First-principles data

| Compound | Symmetry | System | Theory | Result |
|---|---|---|---|---|
| ZnMoN$_2$ | No. 194 | ε$_{biax}$ = +1% in the (0001) plane | AM05 | mean atomic volume 9.8 Å^3/atom |
| Ba$_4$TeSe$_3$ | No. 166 | - | SevenNet-l3i5 (machine-learned potential) | K$_0$ 32 GPa |